At the rev-vdW-DF2//r²SCAN+rVV10 level, the etch step *TaF + *F → TaF2(g) (the Ta is an adatom, and takes F from the terrace) on F-covered Ta(110) (0.8 F atoms per nm² on the terrace) (simulation cell with a 1.23 nm² cross-section parallel to the surface) (remark: not checked against measurements; the open-shell product is less sure) shows an energy of the desorbed gaseous product relative to its adsorbed state of 5.16 eV.